Relaxed structures from a DFT study of these cases:
- H2O adsorbed on a full inhibitor layer of butylphosphonic acid (bound by BuPO3H2 → PC4H10O3* + ½ H2; 5.4 per nm²) on bare Co(0001)
- the reaction C4H10O3P* + H2O → BuPO3H2 + OH* at a full inhibitor layer of butylphosphonic acid (bound by BuPO3H2 → PC4H10O3* + ½ H2; 5.4 per nm²) on bare Co(0001)

They can include metastable forms and reference structures, such as a clean host or a free molecule. Learned potentials proposed many of the starting structures, and made any amorphous part.

A slab (C28Co112H71O22P7, net moment 202.3 μB), relaxed in r2SCAN+rVV10 with the first 56 atoms held:
240
Lattice="13.0347 0 0 -6.5174 11.2884 0 0 0 30" pbc="T T F"
Co 3.724 0.537 6
Co 10.242 0.537 6
Co -0.466 1.344 6
Co 6.052 1.344 6
Co 1.862 2.15 6
Co 8.38 2.15 6
Co 4.19 2.957 6
Co 10.707 2.957 6
Co 0 3.763 6
Co 6.517 3.763 6
Co 2.328 4.569 6
Co 8.845 4.569 6
Co -1.862 5.375 6
Co 4.655 5.375 6
Co 0.465 6.182 6
Co 6.983 6.182 6
Co -3.724 6.988 6
Co 2.793 6.988 6
Co -1.397 7.794 6
Co 5.121 7.794 6
Co 0.931 8.601 6
Co 7.448 8.601 6
Co -3.259 9.407 6
Co 3.259 9.407 6
Co -0.931 10.213 6
Co 5.586 10.213 6
Co -5.121 11.02 6
Co 1.397 11.02 6
Co 5.121 0.269 8.001
Co 11.638 0.269 8.001
Co 0.931 1.075 8.001
Co 7.448 1.075 8.001
Co 3.259 1.881 8.001
Co 9.776 1.881 8.001
Co -0.931 2.688 8.001
Co 5.586 2.688 8.001
Co 1.397 3.494 8.001
Co 7.914 3.494 8.001
Co 3.724 4.3 8.001
Co 10.242 4.3 8.001
Co -0.465 5.107 8.001
Co 6.052 5.107 8.001
Co 1.862 5.913 8.001
Co 8.38 5.913 8.001
Co -2.328 6.719 8.001
Co 4.19 6.719 8.001
Co 0 7.526 8.001
Co 6.517 7.526 8.001
Co -4.19 8.332 8.001
Co 2.328 8.332 8.001
Co -1.862 9.138 8.001
Co 4.655 9.138 8.001
Co 0.466 9.945 8.001
Co 6.983 9.945 8.001
Co -3.724 10.751 8.001
Co 2.793 10.751 8.001
Co 10.257 0.541 10.031
Co -0.457 1.37 10.025
Co 6.063 1.364 10.02
Co 1.876 2.191 10.034
Co 8.4 2.186 10.02
Co 4.207 2.974 10.034
Co 2.305 4.58 10.041
Co 4.678 5.388 10.01
Co 2.8 6.997 10.031
Co -1.387 7.835 10.033
Co 5.143 7.82 10.039
Co 1.42 11.004 10.05
Co 3.709 0.53 10.07
Co 10.735 2.975 10.073
Co 6.544 3.775 10.056
Co 8.849 4.584 10.13
Co -1.836 5.371 10.055
Co 0.447 6.186 10.091
Co 7.009 6.181 10.054
Co -3.743 6.997 10.082
Co 0.945 8.629 10.068
Co 7.491 8.625 10.083
Co -3.227 9.422 10.141
Co 3.292 9.412 10.058
Co -0.909 10.215 10.088
Co 5.618 10.203 10.079
Co -5.092 11.008 10.078
Co 0.016 3.777 10.159
Co 5.136 0.314 11.931
Co 11.682 0.262 11.908
Co 0.964 1.105 11.88
Co 7.465 1.074 11.871
Co 9.765 1.866 11.929
Co 3.692 4.358 11.902
Co 4.194 6.714 11.897
Co -2.284 6.753 11.875
Co 6.525 7.54 11.93
Co 3.288 1.936 11.955
Co 5.558 2.71 11.986
Co 7.867 3.411 12.033
Co 10.261 4.322 12.022
Co 5.982 5.059 11.996
Co 1.895 5.951 11.978
Co 0.039 7.578 11.981
Co 2.337 8.343 11.968
Co 2.862 10.78 11.976
Co -0.96 2.653 12.066
Co 1.418 3.486 12.109
Co -0.48 5.126 12.127
Co -4.162 8.356 12.07
Co -1.81 9.143 12.104
Co 4.651 9.086 12.058
Co 0.494 10.029 12.084
Co 6.99 9.97 12.08
Co -3.721 10.797 12.144
Co 8.461 5.894 12.162
O 6.838 6.174 13.329
O 4.686 1.646 13.529
O 1.344 7.248 13.567
O 9.444 0.256 13.867
O 9.577 4.985 13.87
O 7.761 3.219 14.043
O -1.068 2.313 14.087
O 1.333 3.134 14.145
O -4.149 8.145 14.122
O -1.734 8.842 14.11
O 4.662 8.785 14.138
O 6.747 10.226 14.112
O 0.627 10.469 14.075
O -0.37 5.522 14.176
H 6.599 6.543 14.196
O -3.564 11.269 14.176
P 4.073 0.842 14.715
P 0.802 6.328 14.703
H 0.628 0.258 14.828
H 10.647 2.704 14.84
P 8.838 3.973 14.792
H 1.874 4.49 14.766
H -2.547 6.117 14.828
H 7.71 8.052 14.825
H 3.381 9.158 14.802
P 1.948 10.815 14.785
H -0.628 10.868 14.822
P 0.208 2.444 14.924
P -2.853 8.264 14.942
P 5.896 9.246 14.915
O 1.977 5.394 15.189
O 6.76 7.99 15.301
O 2.595 9.507 15.347
O 5.209 0.044 15.42
O 0.678 1.052 15.449
O 9.908 3.033 15.446
O -2.475 6.838 15.502
H 2.889 2.678 15.641
H 7.376 5.503 15.848
H -0.195 8.139 15.809
H 7.431 1.288 15.951
C 3.664 2.011 16.011
H 4.578 2.608 16.116
C 0.496 7.357 16.13
H -0.798 4.146 16.167
C 8.177 4.852 16.207
H -3.822 9.995 16.176
C 8.109 0.485 16.254
H 1.453 7.856 16.307
H 4.734 10.795 16.273
C -0.157 3.308 16.451
C -3.187 9.154 16.468
C 5.444 9.989 16.482
H 9.046 0.966 16.551
H 8.978 5.508 16.558
H 0.771 3.74 16.833
H -2.246 9.592 16.81
H 6.354 10.469 16.858
H 6.827 3.377 17.038
H 11.404 1.845 17.06
H 3.985 8.535 17.142
H 0.169 10.348 17.056
H 2.345 0.835 17.242
H -0.899 6.096 17.197
H 8.288 7.841 17.209
C 3.282 1.389 17.353
C 7.68 3.984 17.36
C 0.023 6.647 17.395
C 1.007 10.956 17.407
C -0.834 2.443 17.513
C 4.891 9.018 17.522
C -3.844 8.336 17.581
H 4.046 0.666 17.657
H 8.466 3.283 17.659
H 0.776 5.916 17.709
H 5.622 8.222 17.701
H 1.764 10.255 17.776
H -0.11 1.731 17.924
H -3.165 7.541 17.905
H 6.296 1.258 18.148
H 2.359 3.164 18.152
H -2.145 3.995 18.193
H -0.958 8.378 18.195
H 6.467 5.514 18.263
C 3.124 2.437 18.448
H -4.892 10.007 18.438
C 7.048 0.565 18.542
H 4.057 3.006 18.539
C -0.225 7.635 18.528
C -1.43 3.288 18.631
C 7.285 4.845 18.557
H 3.898 10.566 18.633
H 0.694 8.195 18.731
H 8.129 5.495 18.812
C -4.212 9.214 18.773
C 4.576 9.728 18.834
H 7.882 1.189 18.882
H -0.642 3.895 19.091
H -3.313 9.728 19.137
H 10.103 1.855 19.248
H 5.496 10.173 19.233
H -0.919 10.498 19.416
H 3.023 8.368 19.491
H 6.036 3.378 19.562
H -1.646 6.415 19.621
H 7.271 7.926 19.566
H 1.816 1.266 19.721
C 10.912 2.444 19.691
C -0.046 11.083 19.719
C 2.759 1.817 19.79
C 6.883 4.032 19.779
C -0.719 6.969 19.803
C -4.855 8.428 19.906
C 3.957 8.797 19.866
H 3.527 1.111 20.114
H 7.708 3.398 20.113
H 4.629 7.966 20.097
H 0.688 10.385 20.132
H 11.61 1.741 20.154
H 0.016 6.257 20.186
H -4.176 7.659 20.283
H 6.161 0.467 20.522
H 10.482 3.06 20.483
H 2.648 2.574 20.568
H 6.6 4.679 20.612
H -0.915 7.702 20.588
H -5.123 9.076 20.743
H 3.735 9.318 20.799

A molecule (C4H11O3P), relaxed in r2SCAN+rVV10:
19
C4H11O3P
C -1.467 -0.198 2.214
C 0.03 -0.351 1.978
C 0.402 -0.629 0.523
C 0.026 0.514 -0.422
P 0.505 0.193 -2.113
O -0.015 -1.019 -2.759
O 0.096 1.543 -2.876
O 2.101 0.259 -2.021
H -1.872 0.679 1.704
H -2.011 -1.073 1.85
H -1.688 -0.085 3.276
H 0.409 -1.173 2.592
H 0.552 0.55 2.318
H 1.478 -0.808 0.453
H -0.091 -1.546 0.185
H -1.054 0.679 -0.44
H 0.492 1.455 -0.112
H 2.506 -0.32 -2.676
H -0.4 1.332 -3.675

A slab (C28Co112H71O22P7, net moment 202.5 μB), relaxed in r2SCAN+rVV10 with the first 56 atoms held:
240
Lattice="13.0347 0 0 -6.5174 11.2884 0 0 0 30" pbc="T T F"
Co 3.724 0.538 6
Co 10.242 0.538 6
Co -0.466 1.344 6
Co 6.052 1.344 6
Co 1.862 2.15 6
Co 8.38 2.15 6
Co 4.19 2.956 6
Co 10.707 2.956 6
Co 0 3.763 6
Co 6.517 3.763 6
Co 2.328 4.569 6
Co 8.845 4.569 6
Co -1.862 5.375 6
Co 4.655 5.375 6
Co 0.466 6.182 6
Co 6.983 6.182 6
Co -3.724 6.988 6
Co 2.793 6.988 6
Co -1.397 7.794 6
Co 5.121 7.794 6
Co 0.931 8.601 6
Co 7.448 8.601 6
Co -3.259 9.407 6
Co 3.259 9.407 6
Co -0.931 10.213 6
Co 5.586 10.213 6
Co -5.121 11.02 6
Co 1.397 11.02 6
Co 5.121 0.269 8.001
Co 11.638 0.269 8.001
Co 0.931 1.075 8.001
Co 7.448 1.075 8.001
Co 3.259 1.881 8.001
Co 9.776 1.881 8.001
Co -0.931 2.688 8.001
Co 5.586 2.688 8.001
Co 1.397 3.494 8.001
Co 7.914 3.494 8.001
Co 3.724 4.3 8.001
Co 10.242 4.3 8.001
Co -0.466 5.107 8.001
Co 6.052 5.107 8.001
Co 1.862 5.913 8.001
Co 8.38 5.913 8.001
Co -2.328 6.719 8.001
Co 4.19 6.719 8.001
Co 0 7.526 8.001
Co 6.517 7.526 8.001
Co -4.19 8.332 8.001
Co 2.328 8.332 8.001
Co -1.862 9.138 8.001
Co 4.655 9.138 8.001
Co 0.466 9.945 8.001
Co 6.983 9.945 8.001
Co -3.724 10.751 8.001
Co 2.793 10.751 8.001
Co 10.256 0.544 10.031
Co -0.459 1.372 10.026
Co 6.062 1.358 10.017
Co 1.877 2.191 10.034
Co 8.4 2.192 10.024
Co 4.205 2.969 10.033
Co 6.539 3.767 10.049
Co 2.302 4.582 10.04
Co -1.836 5.369 10.046
Co 4.681 5.383 10.003
Co 2.801 6.994 10.03
Co -1.38 7.835 10.035
Co 5.143 7.816 10.04
Co 3.707 0.528 10.075
Co 10.733 2.976 10.074
Co 8.846 4.591 10.137
Co 0.449 6.191 10.098
Co 7.023 6.176 10.085
Co -3.737 6.99 10.087
Co 0.944 8.63 10.076
Co 7.481 8.62 10.07
Co -3.229 9.422 10.12
Co 3.293 9.411 10.056
Co -0.906 10.217 10.08
Co 5.616 10.203 10.077
Co -5.093 11.005 10.078
Co 1.42 11.005 10.05
Co 0.017 3.775 10.152
Co 5.141 0.311 11.932
Co 11.685 0.263 11.906
Co 0.965 1.102 11.878
Co 7.467 1.075 11.87
Co 9.768 1.861 11.929
Co 3.683 4.35 11.898
Co 4.189 6.711 11.892
Co -2.268 6.758 11.872
Co 6.51 7.539 11.94
Co 3.287 1.931 11.96
Co 5.553 2.703 11.981
Co 7.855 3.41 12.036
Co 10.268 4.322 12.013
Co 5.967 5.054 11.984
Co 1.89 5.947 11.985
Co 0.054 7.575 12.011
Co 2.347 8.343 11.962
Co -4.168 8.355 12.024
Co 2.86 10.779 11.977
Co -0.96 2.655 12.067
Co 1.413 3.486 12.116
Co -0.484 5.128 12.098
Co 4.656 9.094 12.06
Co -1.821 9.153 12.075
Co 0.495 10.025 12.083
Co 6.995 9.964 12.073
Co -3.72 10.788 12.148
Co 8.444 5.939 12.314
O 6.735 6.161 13.362
O 4.692 1.608 13.54
O 1.376 7.238 13.596
O 9.458 4.885 13.781
O 9.422 0.261 13.865
O -1.071 2.326 14.094
O 7.709 3.088 14.058
O -4.106 7.86 14.06
O -1.722 8.685 14.054
O 6.815 10.199 14.115
O 0.644 10.398 14.092
O 1.325 3.157 14.17
H 6.468 6.497 14.231
O 4.703 8.793 14.15
O -3.564 11.221 14.163
O -0.388 5.592 14.29
P 4.081 0.78 14.709
H 0.651 0.259 14.81
H 10.635 2.703 14.831
P 8.775 3.9 14.766
H 1.856 4.468 14.785
P 0.852 6.353 14.758
H 7.704 7.939 14.808
H 3.426 9.179 14.822
H -0.609 10.8 14.802
P 1.952 10.803 14.794
P 0.202 2.447 14.934
P -2.826 8.082 14.897
P 5.947 9.238 14.92
H -1.696 6.206 14.961
O 1.991 5.374 15.213
O 6.793 7.968 15.315
O 0.681 1.05 15.436
O 9.89 3.026 15.433
O 2.648 9.528 15.376
O -1.312 11.241 15.398
O -2.349 6.724 15.525
H 2.902 2.605 15.66
H 7.29 5.425 15.795
H 7.391 1.265 15.93
H -0.12 8.167 15.878
C 3.669 1.924 16.025
H -3.934 9.818 16.04
C 8.085 0.483 16.249
H 4.586 2.513 16.155
H -0.81 4.125 16.203
C 8.123 4.818 16.156
C 0.582 7.387 16.188
H 4.798 10.785 16.29
H 8.921 5.507 16.446
H 1.536 7.892 16.356
C -3.255 9.026 16.369
H 9.01 0.99 16.54
C -0.167 3.286 16.475
C 5.506 9.976 16.492
H -2.336 9.528 16.686
H 0.759 3.715 16.868
H 6.418 10.45 16.87
H 11.374 1.835 17.061
H 6.848 3.331 17.075
H 4.049 8.514 17.135
H 0.177 10.328 17.075
H 2.325 0.73 17.207
H 8.271 7.715 17.211
C 3.265 1.272 17.345
H -0.77 6.067 17.252
C 7.685 3.979 17.354
C 0.997 10.964 17.417
C -0.85 2.408 17.522
C 0.12 6.668 17.454
C -3.852 8.228 17.529
C 4.95 8.997 17.524
H 4.018 0.533 17.64
H 8.503 3.317 17.658
H 5.682 8.204 17.705
H 0.903 5.978 17.789
H -3.148 7.45 17.844
H 1.77 10.292 17.806
H -0.135 1.674 17.911
H 6.231 1.241 18.113
H 2.373 3.051 18.168
H -2.124 3.971 18.246
H 6.45 5.509 18.226
H -0.965 8.357 18.203
H -4.86 9.924 18.385
C 7.006 0.586 18.527
C 3.104 2.291 18.466
C 7.286 4.866 18.529
H 4.051 2.826 18.606
C -0.205 7.656 18.567
H 3.944 10.539 18.633
C -1.422 3.238 18.663
C -4.175 9.133 18.713
H 8.118 5.54 18.757
H 0.679 8.263 18.788
C 4.62 9.699 18.836
H 7.817 1.248 18.852
H -3.261 9.647 19.035
H -0.618 3.818 19.132
H 5.536 10.141 19.249
H 10.082 1.826 19.257
H -0.913 10.49 19.434
H 3.057 8.339 19.465
H 6.076 3.401 19.584
H -1.6 6.386 19.635
H 7.317 7.89 19.593
H 1.711 1.138 19.663
C 10.909 2.384 19.707
C -0.065 11.117 19.724
C 2.673 1.646 19.776
C 6.913 4.077 19.776
C -0.703 6.978 19.835
C -4.786 8.38 19.886
C 3.988 8.761 19.853
H 3.401 0.899 20.102
H 11.594 1.654 20.146
H 7.754 3.467 20.117
H 4.655 7.925 20.083
H 0.053 6.301 20.242
H -4.107 7.604 20.25
H 0.692 10.461 20.162
H 6.11 0.513 20.504
H 10.501 2.99 20.519
H 2.568 2.383 20.575
H 6.627 4.739 20.596
H -0.948 7.709 20.609
H -5.007 9.048 20.72
H 3.759 9.273 20.79
